DFT results

formula	space group	case	method	remark	EA [eV]	lab value
Janus SnSSe	-	atomically thin sheet, 3 monolayers	LDA	doubtful	6.32	-
AlN	F-43m	(110) surface, 9.3 Å film	GGA-PBEsol	-	3.11	AlN (wurtzite, P63mc): electron affinity 1.9 eV (298 K)
monoclinic Ga6PAs5(010) slab	Cm	12.1 Å thick	GGA-PBE	-	3.94	-
WTe2	-	sheet	LDA	-	3.71	-
lead chloride iodide (PbICl)	-	atomically thin sheet	revPBE	doubtful	3.76	-
Ga4AlP5	I-4m2	(100) surface, 5.8 Å film	GGA-PBEsol	-	5.14	-
tetragonal ordered Ge0.5Si0.5O2(100) slab	P-421m	6.5 Å thick	LDA	-	5.81	-
trigonal WSSe	P-3m1	atomically thin sheet, 3 monolayers	r2SCAN+rVV10	doubtful	4.36	-
PbCl2-type barium iodide(010) slab	-	8.2 Å thick	r²SCAN	-	2.80	-
Al2O3	R3m	(11-20) surface, 4.5 Å film	HSE06@PBE	-	3.12	Al2O3 (amorphous): electron affinity 3 eV
trigonal Hf2ZrS6	P-31m	atomically thin sheet, 4 monolayers	GGA-PBE	-	5.34	-
orthorhombic ordered Sn0.5Ge0.5(010) slab	Imm2	H-terminated 6.6 Å slab	GGA-PBEsol	-	3.64	-
BiSbSe2Te	R3m	sheet, 3 layers	LDA	-	5.08	-
BiSbI5Br	-	sheet	LDA	doubtful	4.05	-
trigonal ordered In0.5Ga0.5S	P3m1	atomically thin sheet, 1L	PBE+D3(BJ)	doubtful	4.54	-
β-Si3N4	P63/m	(0001) surface, 5.9 Å film	HSE06@PBE	-	3.41	Si3N4 (amorphous): electron affinity 2.1 eV
triclinic MnSb2F12	P-1	atomically thin sheet, 1L	LAK	-	5.62	-
tetragonal Pb4TeSSe2(110) slab	P4mm	15.4 Å thick	GGA-PBE	-	3.96	-
hexagonal ordered Hg0.5Zn0.5Se(10-10) slab	P63mc	7.2 Å thick	GGA-PBEsol	-	4.64	-
BiSbS3	R3m	sheet, 2 layers	LDA	doubtful	5.60	-
monoclinic hafnium oxide(001) slab	-	10.3 Å thick	PW91	-	3.13	HfO2 (phase not stated): electron affinity 2.5 eV
rhombohedral zinc germanium nitride (ZnGeN2)	R3m	(11-20)-oriented surface, 4.8 Å thick	GGA-PBE	-	5.02	-
tetragonal ordered PbSe0.5Te0.5(110) slab	P4mm	12.7 Å thick	r²SCAN	-	3.59	-
wurtzite ZnTe	P63mc	(10-10) surface, 11.1 Å film	GGA-PBEsol	-	3.48	ZnTe (F-43m): electron affinity 3.5 eV (approximate value)
monoclinic Al4GeO8(001) slab	C2/m	22.8 Å thick	GGA-PBE	-	4.63	-
chalcopyrite BeSnP2(110) slab	-	5.7 Å thick	r2SCAN+D3(BJ)	-	5.15	-
disilicon dinitride oxide (Si2N2O)	-	(010)-oriented slab, thickness ≈ 8 Å, Sb substituted for the outermost N	r2SCAN+D3(BJ)	-	2.67	-
tetragonal silica (SiO2)	I-4	(110)-oriented surface, 6.3 Å thick	r²SCAN	-	4.50	SiO2 (amorphous): electron affinity 0.9 eV (298 K)
rhombohedral PbTiCl6	R3	atomically thin sheet, 2 monolayers	GGA-PBEsol	doubtful: the cells may differ in a second way, such as a distortion that only some of them made, so their differences needn't come from the stated change	5.71	-
cubic potassium hexafluorosilicate(110) slab	-	11.5 Å thick	GGA-PBE	-	1.46	-
orthorhombic RbNaLi2O2(100) slab	Pmn21	6.9 Å thick	GGA-PBE	-	1.48	-
tetragonal Cd3SeTe2(100) slab	I-4m2	6.7 Å thick	HSE	-	3.59	-